Calculated properties

At the Boltzmann equation in r2SCAN level, AgCuHgSnS4 (I-4) (remark: without scattering by electrons) shows a ratio of the best direction's lattice thermal conductivity to the worst's at 300 K by the Boltzmann equation in r2SCAN of 1.23, a lattice thermal conductivity in its worst direction at 300 K by the Boltzmann equation in r2SCAN of 0.86 W/(m K) and a mean lattice thermal conductivity in r2SCAN at 300 K of 0.993 W/(m K). At the strained cells' stresses (r2SCAN+D4) level, rhombohedral bismuth telluride (temperature: 300, bands: hse06, carriers: holes, doping: 19) shows a longitudinal modulus, as AMSET was given it of 49 GPa.